When Al8Pd2Ir (C2/m, #12) is calculated with DFT (r2SCAN), the interband contribution to ε2 at 0.5 eV is 65, the interband contribution to ε2 at 0.75 eV is 42, the interband contribution to ε2 at 1 eV is 30, the interband contribution to ε2 at 1.25 eV is 22, the interband contribution to ε2 at 1.5 eV is 24 and the interband contribution to ε2 at 2 eV is 23.
We ran DFT (r2SCAN) on ZnNi6Ti5 (Immm, #71) and found that its interband contribution to ε2 at 0.5 eV is 94, its interband contribution to ε2 at 0.75 eV is 51, its interband contribution to ε2 at 1 eV is 34, its interband contribution to ε2 at 1.25 eV is 21, its interband contribution to ε2 at 1.5 eV is 15 and its interband contribution to ε2 at 2 eV is 13.
When Sc4CCl6 (Pbam, #55) is calculated with DFT (r2SCAN), the interband contribution to ε2 at 0.5 eV is 3.9, the interband contribution to ε2 at 0.75 eV is 1.7, the interband contribution to ε2 at 1 eV is 0.94, the interband contribution to ε2 at 1.25 eV is 0.44, the interband contribution to ε2 at 1.5 eV is 0.42 and the interband contribution to ε2 at 2 eV is 5.8.
When Sn2CuLa8 (C2/m, #12) is calculated with DFT (r2SCAN), the interband contribution to ε2 at 0.5 eV is 85, the interband contribution to ε2 at 0.75 eV is 56, the interband contribution to ε2 at 1 eV is 40, the interband contribution to ε2 at 1.25 eV is 33, the interband contribution to ε2 at 1.5 eV is 30 and the interband contribution to ε2 at 2 eV is 19.
We ran DFT (r2SCAN) on Sn2Ga2Zn (P4/mbm, #127) and found that its interband contribution to ε2 at 3 eV is 7.0 and its interband contribution to ε2 at 5 eV is 3.2.
When AlPt8Pd2 (Immm, #71) is calculated with DFT (r2SCAN), the interband contribution to ε2 at 3 eV is 12 and the interband contribution to ε2 at 5 eV is 4.7.
We ran DFT (r2SCAN) on ScFeRh2 (Fm-3m) and found that its interband contribution to ε2 at 3 eV is 16 and its interband contribution to ε2 at 5 eV is 11.
We ran DFT (r2SCAN) on Al6NbHf (P4/mmm, #123) and found that its interband contribution to ε2 at 3 eV is 26 and its interband contribution to ε2 at 5 eV is 15.
When HfPt2Zn (Fm-3m) is calculated with DFT (r2SCAN), the interband contribution to ε2 at 0.5 eV is 98, the interband contribution to ε2 at 0.75 eV is 70, the interband contribution to ε2 at 1 eV is 38, the interband contribution to ε2 at 1.25 eV is 13, the interband contribution to ε2 at 1.5 eV is 6.9 and the interband contribution to ε2 at 2 eV is 3.5.
We ran DFT (r2SCAN) on MgPd6P (R-3) and found that its interband contribution to ε2 at 3 eV is 9.9 and its interband contribution to ε2 at 5 eV is 5.4.
We ran DFT (r2SCAN) on Sc4CO3 (Pm-3m, #221) and found that its interband contribution to ε2 at 3 eV is 4.2 and its interband contribution to ε2 at 5 eV is 4.6.
When InAu2Ca (P63/mmc, #194) is calculated with DFT (r2SCAN), the interband contribution to ε2 at 3 eV is 7.1 and the interband contribution to ε2 at 5 eV is 5.8.
We ran DFT (r2SCAN) on Ca2Ni4ZnP3 (P-4m2) and found that its interband contribution to ε2 at 0.5 eV is 59, its interband contribution to ε2 at 0.75 eV is 31, its interband contribution to ε2 at 1 eV is 22, its interband contribution to ε2 at 1.25 eV is 18, its interband contribution to ε2 at 1.5 eV is 16 and its interband contribution to ε2 at 2 eV is 14.
When AuSr4Sb2 (R-3m, #166) is calculated with r2SCAN+rVV10, the interband contribution to ε2 at 3 eV is 18 and the interband contribution to ε2 at 5 eV is 4.5.
We ran DFT (r2SCAN) on Ca2RhAu (P4/mmm) and found that its interband contribution to ε2 at 0.5 eV is 46, its interband contribution to ε2 at 0.75 eV is 45, its interband contribution to ε2 at 1 eV is 50, its interband contribution to ε2 at 1.25 eV is 34, its interband contribution to ε2 at 1.5 eV is 22 and its interband contribution to ε2 at 2 eV is 10.
When Sc4ZnC2Sb (P-6m2) is calculated with DFT (r2SCAN), the interband contribution to ε2 at 3 eV is 9.3 and the interband contribution to ε2 at 5 eV is 6.2.
We ran DFT (r2SCAN) on SnNi2Ca (Pmma, #51) and found that its interband contribution to ε2 at 0.5 eV is 75, its interband contribution to ε2 at 0.75 eV is 55, its interband contribution to ε2 at 1 eV is 33, its interband contribution to ε2 at 1.25 eV is 22, its interband contribution to ε2 at 1.5 eV is 18 and its interband contribution to ε2 at 2 eV is 13.
We ran DFT (r2SCAN) on RhRuYbGe2 (I-4m2, #119) and found that its interband contribution to ε2 at 0.5 eV is 57, its interband contribution to ε2 at 0.75 eV is 30, its interband contribution to ε2 at 1 eV is 21, its interband contribution to ε2 at 1.25 eV is 18, its interband contribution to ε2 at 1.5 eV is 18 and its interband contribution to ε2 at 2 eV is 17.
When Pd2Si (R-3m, #166) is calculated with DFT (r2SCAN), the interband contribution to ε2 at 3 eV is 8.4 and the interband contribution to ε2 at 5 eV is 7.4.
We ran DFT (r2SCAN) on Zn2Ag (Fd-3m, #227) and found that its interband contribution to ε2 at 3 eV is 13 and its interband contribution to ε2 at 5 eV is 3.7.
We ran DFT (r2SCAN) on Nb5Sb (Cmmm, #65) and found that its interband contribution to ε2 at 0.5 eV is 77, its interband contribution to ε2 at 0.75 eV is 57, its interband contribution to ε2 at 1 eV is 47, its interband contribution to ε2 at 1.25 eV is 46, its interband contribution to ε2 at 1.5 eV is 39 and its interband contribution to ε2 at 2 eV is 26.
When Zn2Zr3La2 (R3m, #160) is calculated with DFT (r2SCAN), the interband contribution to ε2 at 0.5 eV is 95, the interband contribution to ε2 at 0.75 eV is 56, the interband contribution to ε2 at 1 eV is 41, the interband contribution to ε2 at 1.25 eV is 41, the interband contribution to ε2 at 1.5 eV is 35 and the interband contribution to ε2 at 2 eV is 25.
We ran DFT (r2SCAN) on PdNi4 (Immm, #71) and found that its interband contribution to ε2 at 0.5 eV is 58, its interband contribution to ε2 at 0.75 eV is 41, its interband contribution to ε2 at 1 eV is 37, its interband contribution to ε2 at 1.25 eV is 36, its interband contribution to ε2 at 1.5 eV is 29 and its interband contribution to ε2 at 2 eV is 20.
When La6Ir2Se3S (C2/m) is calculated with r2SCAN+rVV10, the interband contribution to ε2 at 3 eV is 11 and the interband contribution to ε2 at 5 eV is 8.5.
We ran DFT (r2SCAN) on Ni2IrZn8 (Cmmm) and found that its interband contribution to ε2 at 0.5 eV is 84, its interband contribution to ε2 at 0.75 eV is 49, its interband contribution to ε2 at 1 eV is 37, its interband contribution to ε2 at 1.25 eV is 24, its interband contribution to ε2 at 1.5 eV is 19 and its interband contribution to ε2 at 2 eV is 13.
When RhCr2V3 (P4/mmm, #123) is calculated with DFT (r2SCAN), the interband contribution to ε2 at 0.5 eV is 77, the interband contribution to ε2 at 0.75 eV is 48, the interband contribution to ε2 at 1 eV is 40, the interband contribution to ε2 at 1.25 eV is 34, the interband contribution to ε2 at 1.5 eV is 30 and the interband contribution to ε2 at 2 eV is 32.
We ran DFT (r2SCAN) on B1 HoS and found that its interband contribution to ε2 at 0.5 eV is 5.0, its interband contribution to ε2 at 0.75 eV is 2.1, its interband contribution to ε2 at 1 eV is 1.4, its interband contribution to ε2 at 1.25 eV is 1.4, its interband contribution to ε2 at 1.5 eV is 1.2 and its interband contribution to ε2 at 2 eV is 1.1.
When ZrLaSe3 (Cmcm, #63) is calculated with r2SCAN+rVV10, the interband contribution to ε2 at 0.5 eV is 2.9, the interband contribution to ε2 at 0.75 eV is 4.7, the interband contribution to ε2 at 1 eV is 4.9, the interband contribution to ε2 at 1.25 eV is 6.1, the interband contribution to ε2 at 1.5 eV is 7.0 and the interband contribution to ε2 at 2 eV is 2.3.
When Sc2Ir2Ga3Al (Cm) is calculated with DFT (r2SCAN), the interband contribution to ε2 at 3 eV is 14 and the interband contribution to ε2 at 5 eV is 8.5.
When Mg3Al (Pm-3m) is calculated with DFT (r2SCAN), the interband contribution to ε2 at 0.5 eV is 94, the interband contribution to ε2 at 0.75 eV is 33, the interband contribution to ε2 at 1 eV is 69, the interband contribution to ε2 at 1.25 eV is 62, the interband contribution to ε2 at 1.5 eV is 24 and the interband contribution to ε2 at 2 eV is 18.
We ran DFT (r2SCAN) on Pd3IrY2Ge4 (P-4m2, #115) and found that its interband contribution to ε2 at 3 eV is 9.3 and its interband contribution to ε2 at 5 eV is 7.8.
When BiIn3Pt4Sr2 (P-4m2, #115) is calculated with DFT (r2SCAN), the interband contribution to ε2 at 3 eV is 6.4 and the interband contribution to ε2 at 5 eV is 6.8.